First-principles data

Formula, Space group, Method, Result
monoclinic NaSr2SbBr8, No. 10, r2SCAN+rVV10, average Bader volume of Na 10.0 Å^3; average Bader volume of Sr 19.6 Å^3; average Bader volume of Sb 20.6 Å^3; average Bader volume of Br 42.2 Å^3
α-indium iodate, -, DFT (r2SCAN), E_hull 9 meV per atom; cohesive energy E_c 3.03 eV per atom; D_calc 5.01 g cm⁻³; formation energy with SOC -0.575 eV per atom
monoclinic Hf4AlSi4, No. 12, DFT (r2SCAN), average Bader volume of Hf 14.7 Å^3; average Bader volume of Al 9.6 Å^3; average Bader volume of Si 20.6 Å^3
rhombohedral Ba2Pt6BSb, No. 166, DFT (r2SCAN), n(Sb 5s) per atom summed over filled states 1.6; occupied Sb 5s band center relative to the Fermi level -10.66 eV; n(Sb 5p) per atom summed over filled states 3.6; occupied Sb 5p band center relative to the Fermi level -4.33 eV